First-principles data

1. MgLi2SnSe3Te [Cm]: HSE06 formation enthalpy -0.99 eV per atom
2. 2H-niobium(IV) selenide [P6$_3$/mmc]: optB88-vdW formation enthalpy -0.87 eV per atom